Computed values

Compound  Space group  Case  Method  Remark  Result
freestanding HfO2 membrane with (100) faces and 6 cation layers, derived from the antipolar orthorhombic Pbca polymorph  -  NH3 adsorbed on both surfaces at 1 per 26 Å² each, indexed to lattice parameters 10.0, 5.2 and 5.0 Å  HSE06 on r2SCAN+rVV10 geometries  this method missed its lab check; sensitive to the arrangement of H; the k-mesh can miss a band edge  IE from the bulk valence band edge (two-face mean) 6.55 eV
SiH2CH3* → CH3* + SiH2* step on the Ni-terminated (100) facet of δ-Ni2Si, indexed with b < a < c  -  -  harmonic transition-state theory on rev-vdW-DF2  this method missed its lab check on barriers  log10 k_f(200 °C) in s⁻¹ 1.6; log10 k_f(300 °C) in s⁻¹ 3.5; log10 k_f(400 °C) in s⁻¹ 4.8; log₁₀(k_−1/s⁻¹), reverse step, per site with θ = 1 for each reacting adsorbate, T = 300 °C 10.7
gas-phase reaction TeF2 → TeF + F  -  -  PBE0-D3(BJ)  -  Te-F bond length to the leaving ligand in the reactant 1.888 angstrom; sum of Wiberg-Mayer bond orders to the leaving ligand 0.70; relaxed force constant of the bond that breaks 406 N/m; Q_Bader(L), L = leaving ligand, reactant geometry -0.67 e; vertical electronic dissociation energy (unrelaxed fragments) 377 kJ mol⁻¹
Al2O3 on indium-terminated (001) InAs  -  Al atom (bonded to 5 O at 1.81 to 2.21 Å; 1.4 Å into the amorphous Al2O3 from the interface) in a stack  PBEsol ΔSCF on HSE06 geometries  atoms' shifts narrowly missed their lab check; one small model of the interface; the frozen core made Al's shifts 12% off in test molecules  E_B − ⟨E_B⟩ for Al 2p (average taken inside the amorphous Al2O3) 0.36 eV; initial-state ΔBE(Al 2p) vs. mean line in the a-Al2O3 interior 0.75 eV; total minus initial-state Al 2p core-level shift (both relative to the mean line inside the amorphous Al2O3) -0.39 eV
gas-phase dissociative electron attachment e⁻ + AcOtBu → OtBu + CH3CO⁻  -  parent molecule: tert-butyl acetate  ωB97M-V//ωB97X-D3(BJ)  not checked against measurements  thermochemical threshold at 0 K 3.80 eV
zinc-blende GeSi  F-43m  Nb on Si's site  r2SCAN with HSE06 band edges  -  ZPL energy for electron capture by the 0 charge state 0.59 eV
low quartz (silica)  -  Pt interstitial defect (Pt_i), charge +1, spin 1/2, about C2 symmetry, nucleus: O with 2 Si at 1.61 to 1.63 Å, 2.67 Å from the atom with the most spin, mean of 2 alike  r2SCAN on HSE06 geometries  in a test radical the isotropic part was over 25% off the all-electron value  isotropic part of the ¹⁷O hyperfine tensor -22.2 MHz; axial component of the ¹⁷O hyperfine tensor, (A∥ − A_iso)/2 -3.33 MHz
amorphous In-Ga-Zn-O (In:Ga:Zn = 1:4:1)  -  O atom (bonded to 3 Ga; 2.84 Å from the defect) at an O vacancy holding one H (charge +1; as H on metal; the missing O was bonded to 3 Ga; nearest metals Ga at 1.8 Å, Ga at 2.0 Å, Ga at 2.1 Å, Ga at 2.8 Å and Ga at 3.4 Å)  DFT-r2SCAN  such values missed their lab check; a learned potential made the glass  C_Q (e²qQ/h) of ¹⁷O 5.75 MHz; quadrupolar asymmetry parameter η_Q 0.22
a regular Si-Si bond near the interface of SiO2 on Si(001)  -  0.2 Å into the amorphous SiO2 from interface 2, total charge 0, reaction: Si-Si + HCl → Si-Cl + H-Si  DFT-HSE06  one path at one site in one model; an end point may not be fully relaxed; more than one step, with one saddle converged; not checked against measurements  apparent reaction barrier measured from the isolated neutral site and gaseous HCl 3.12 eV
calcium monosilicide  Cmcm, #63  Ca_Si-V_Si pair  DFT-r2SCAN  not checked against measurements; uses lower magnetic states in which it wasn't relaxed  activation volume of migration along the c axis 6.6 Å³; effective attempt frequency from the Vineyard formula, c direction 40 THz; magnitude of the imaginary frequency at the saddle point along c 4.9 THz
uptake of one C2H5NO2 molecule by [Zr(OH)4(H2O)2](aq) to produce [Zr(C2H4NO2)(OH)3(H2O)](aq) with loss of 2 H2O  -  ligand, in any protonation state: glycinate  r2SCAN-D4/SMD//B3LYP-D4 with 12 explicit outer waters  not checked against measurements, and ωB97M-V/SMD's mean absolute error on binding constants is 1.8 log units  log K at 25 °C -0.4
BH overlayer on Ir(211)  -  periodic surface cell of 1.09 square nanometres  optB88-vdW//rev-vdW-DF2  -  adsorbate formation energy averaged over the layer, 0.9 nm⁻², with chemical potentials set by BH3(g) and H2(g) -2.33 eV; adsorbate formation energy averaged over the layer, 5.5 nm⁻², with chemical potentials set by BH3(g) and H2(g) -2.16 eV; adsorbate formation energy averaged over the layer, 9.1 nm⁻², with chemical potentials set by BH3(g) and H2(g) -2.01 eV; adsorbate formation energy averaged over the layer, 11.0 nm⁻², with chemical potentials set by BH3(g) and H2(g) -1.96 eV; adsorbate formation energy averaged over the layer, 16.4 nm⁻², with chemical potentials set by BH3(g) and H2(g) -1.79 eV; adsorbate formation energy averaged over the layer, 18.3 nm⁻², with chemical potentials set by BH3(g) and H2(g) -1.68 eV
zinc-blende phase of Zn0.67Mg0.33O in which sodium substitution for 4.17% of the cations is compensated by vacancies on 2.08% of the oxygen sublattice  -  no applied stress, one SQS realization with cell contents Zn30Mg16Na2O47  DFT (LDA)  not checked against measurements  unit-cell edge length a 4.520 angstrom
nitrogen incorporated in place of oxygen in the amorphous InGaZnO4 network  -  O site with d(O–Ga) = 1.89 Å, d(O–Zn) = 1.95 Å, d(O–In) = 2.12 Å in the defect-free cell  DFT-r2SCAN  a learned potential made the glass; not checked against measurements, and a related check on crystals missed; one site in one model; includes a lasting rearrangement of the glass  transition level (1+/1-) above E_v 0.57 eV
gaseous GaH(OH)  -  name: hydrido(hydroxo)gallium  ωB97X-D3(BJ)  -  ZPVE 0.506 eV
amorphous In-Ga-Zn-O (In:Ga:Zn = 3:1:1)  -  O atom (bonded to 2 In and 1 Ga; 3.70 Å from the defect) at interstitial H (charge -1; as a hydroxyl; nearest metals In at 2.7 Å, In at 2.7 Å, In at 2.9 Å, In at 3.0 Å and Ga at 3.0 Å)  LAK on r2SCAN geometries  such values missed their lab check; a learned potential made the glass; metals trap two of the electrons, and in HSE06 such forms are almost never as stable as charge +1  C_Q (e²qQ/h) of ¹⁷O 5.07 MHz
AlF2I* dissociation to AlF2* + I* on the (110) face of the γ phase of TiAl, Al-terminated  -  -  r2SCAN+rVV10//rev-vdW-DF2  this method puts whole depositions too far uphill; the slab's lower magnetic state isn't used  reaction energy with each species adsorbed separately 0.34 eV
RhAl  Pm-3m  free-standing 1.8 nm thick (111) film, 21 atomic layers, both faces Al-terminated  PBEsol + non-self-consistent spin-orbit coupling on rescaled r2SCAN geometries  -  density of states at the Fermi level 0.315 states/(eV atom)
BCl2 adsorbed on Mo(111)  -  -  optB88-vdW//rev-vdW-DF2  the same calculation in rev-vdW-DF2 missed its lab check  energy of formation from HCl(g), BH3(g) and H2(g) -3.32 eV
amorphous Si3N4 film surface with NH2 and NH site densities of 4.3 and 4.3 nm⁻², respectively  -  reaction RuCpEt(CO)2 → RuC9H10O2* (in which the surface's Si-N bond parts; RuCpEt(CO)2 = dicarbonyl(cyclopentadienyl)(ethyl)ruthenium) at a full inhibitor layer of acetic acid (bound by AcOH + NH2* → C2H3O2* + NH3; 4.3 per nm²), lateral cell area 1.16 nm², under 10 Pa of gas  transition-state theory on optB88-vdW//r2SCAN+rVV10  not checked against measurements; its edge-sharing tetrahedra may be unusually reactive; one patch of a glass that a learned potential made; the product can fall back, so it assumes a further step that takes 1 s; the slab has a lower form; with estimated vibrations  common logarithm of the net per-site reaction rate in s⁻¹ at 150 °C, competition from other reactions ignored -13.4; common logarithm of the net per-site reaction rate in s⁻¹ at 250 °C, competition from other reactions ignored -11.6; common logarithm of the net per-site reaction rate in s⁻¹ at 350 °C, competition from other reactions ignored -11.7
wurtzite Al0.67Sc0.33N with Zn on 2.08% of the cation sites and Si on 2.08% of the cation sites  -  stress-free, one quasi-random Al30Sc16SiZnN48 cell  r2SCAN+rVV10  -  mean Born effective charge of aluminum at right angles to the c axis 2.65 e; mean Z*_33 of Al (3 ∥ c) 2.78 e; mean Born effective charge of scandium at right angles to the c axis 2.98 e; mean Z*_33 of Sc (3 ∥ c) 3.25 e; mean Born effective charge of zinc at right angles to the c axis 1.76 e; mean Z*_33 of Zn (3 ∥ c) 1.87 e
Nb(N(CH3)2)5/purge/SiH2I2/purge thermal ALD process for NbSi2 on NbSi2(10-12) (Si termination)  -  doses: 10 Pa for 2 s then 100 Pa for 10 s, with 5 s purges  a mean-field microkinetic model on RPBE//rev-vdW-DF2 (worse than guessing on published processes)  this model missed its lab check; growth from the precursor alone may be false; the model has no sink for the precursor's carbon, so any that stays limits growth; some by-products' volatility is assumed; saturation is unsure, as dense layers rebuild the surface; no growth of NbSi2; that may be false, as this functional puts deposition too far uphill  net GPC (Nb, 100 °C) 0.00 atoms/nm²; net GPC (Si, 100 °C) 0.00 atoms/nm²; net GPC (Nb, 200 °C) -0.024 atoms/nm²; net GPC (Si, 200 °C) -0.048 atoms/nm²; net GPC (Nb, 300 °C) 0.00 atoms/nm²; net GPC (Si, 300 °C) 0.00 atoms/nm²
Ru(0001) with adsorbed CH3CHCH2  -  -  rev-vdW-DF2  -  zero-point energy change on adsorption (ΔZPE) -0.04 eV; total net Bader charge summed over the adsorbate atoms -0.27 e; ΔΦ_ads at an area of 1.02 nm² per adsorbate -0.68 eV; top harmonic vibrational frequency of the adsorbed species 3010 cm^-1
reaction NH2* + O* → NH* + OH* on the Al/Ir-terminated IrAl(110) surface  -  -  rev-vdW-DF2  this method missed its lab check  activation energy relative to the separately adsorbed reactants 0.99 eV
tetragonal (P42/nmc) phase of ZrO2 doped with Ca on 3.12% of cation sites, with 1.56% of the O sites vacant for charge compensation  -  polar-phase (111) in-plane lattice, ε_∥ = -3%, this phase in its lowest-energy epitaxial orientation, single quasirandom Zr31CaO63 supercell  HSE06 on r2SCAN+rVV10 geometries  not checked against measurements; the tetragonal cell is distorted, and is tetragonal only on average  offset of the highest occupied level from that of the polar Pca2_1 film, aligned at the anions -0.18 eV; CBM relative to the polar Pca21 film's CBM, anion-aligned 0.24 eV
wurtzite zinc oxide  P63mc, #186  Au incorporated on the Zn sublattice (Au_Zn), Q = +2, S = 1/2, point group ~Cs  PBEsol on HSE06 geometries  -  net spin magnetization summed over all Au sites 0.15 electrons; net spin magnetization summed over all O sites 0.72 electrons; net spin magnetization summed over all Zn sites 0.13 electrons
gaseous ZrH2Cl  -  name: chlorodihydridozirconium  ωB97M-V//ωB97X-D3(BJ)  a structure keeps a stray imaginary mode  zirconium 4d content of the orbital vacated by vertical electron removal 69 %; zirconium 5s content of the orbital vacated by vertical electron removal 24 %; ionized-orbital character not attributable to occupied free-atom shells (vertical ionization) 5 %; RMS radius of the vertically ionized orbital 1.5 angstrom
wurtzite-structure GaN containing 33.3 at.% magnesium and 16.7 at.% niobium relative to total cations  -  no applied stress, one SQS realization with cell contents Ga24Mg16Nb8N48  DFT-PBEsol  not checked against measurements  longitudinal acoustic velocity along c (open circuit) 6.57 km/s
SiH3 adsorbed on Co/Si-terminated CoSi2(110)  -  periodic surface cell of 1.21 square nanometres  rev-vdW-DF2  -  work function at a coverage of 9.9 per nm² 4.50 eV; q_Bader per adsorbate (average, 9.9 nm⁻²) -0.08 e
interstitial C at the Σ75 (3 -4 0)/(2 -11 10) 52.2° asymmetric grain boundary in CsCl-type RuAl  -  stability rank 2 (of 125 sites, from the most stable down) by ML interatomic potential, 0.75 solute atoms per nm² of area  LAK + Landauer transport  the same calculation in r2SCAN missed its lab check on pure metals' clean boundaries  additional specific resistance due to the solute 0.126 fΩ m²; specific resistance (resistance × area) 1.54 fΩ m²; average electron reflection coefficient, incident from the (3 -4 0) grain 67.5 %; average electron reflection coefficient, incident from the (2 -11 10) grain 67.7 %; specific Landauer conductance (per unit area) 0.4392 ×10¹⁵ S/m²
a-Ga-Zn-O (cation ratio Ga:Zn = 1:1)  -  O atom (bonded to 1 Ga and 3 Zn; 2.99 Å from the defect) at interstitial H (charge +1; as a hydroxyl; nearest metals Ga at 2.4 Å, Ga at 2.6 Å, Zn at 2.6 Å, Zn at 2.6 Å and Zn at 2.6 Å)  LAK on r2SCAN geometries  such values missed their lab check; a learned potential made the glass; includes a lasting rearrangement of the glass  C_Q (e²qQ/h) of ¹⁷O 3.28 MHz
periclase (magnesium oxide)  -  Ti incorporated on the Mg sublattice (Ti_Mg), using elemental reference phases for the atomic chemical potentials  r2SCAN with HSE06 band edges  not checked against measurements  formation energy with the Fermi level at midgap -0.08 eV; q minimizing the formation energy E_f(q) at E_F = E_g/2 above the VBM 2 e